With r2SCAN+rVV10, we obtain for an S atom (in SH; bonded to H, and to Hf of the surface; accepting 2 H bonds from O) of reacted H2S (split into SH (on Hf) and H (on O)) on hydroxylated monoclinic HfO2(-111), with 2.3 terminal OH, 2.3 bridging OH and 2.3 H2O per nm² (coverage 0.76 per nm²) (remark: other products may be lower) a bond length S-H of 1.34 Å, a bond length S-Hf (to the surface) of 2.67 Å, a shortest hydrogen-bond length from H to its acceptor (accepted from O) of 2.07 Å and a height above the adsorbate-free surface's top heavy atom of 0.6 Å.